Calculated properties

PET-MAD-S 1.6 (machine-learned potential) predicts that Bi1 Ca2 Sb2 in Immm (biaxially strained by +2.4% in the (100) plane) has an average volume per atom of 31.3 A^3/atom.
r2SCAN+D3(BJ) predicts that As1 Cl1 Te1 in C2/m has a Γ-point frequency of the computational cell's topmost phonon branch of 241.3 1/cm.
PBEsol gives Cd1 Cs1 Li1 Se1 Te1 in C2221 a hole effective mass mh* harmonically averaged over directions of 0.490 m0, a G_Hill of 10.94 GPa, an E_Hill of 28.08 GPa, a Γ-point frequency of the computational cell's topmost phonon branch of 311.3 1/cm, a mixing energy relative to CsLiCdTe2 and CsLiCdSe2 in the I-4m2 structure of 9.097 meV/atom and a Poisson's ratio νH in the Hill approximation of 0.283.
MS-B86bl gives Ni1 O1 Zr3 in Cmcm an average volume per atom of 16.1 A^3/atom.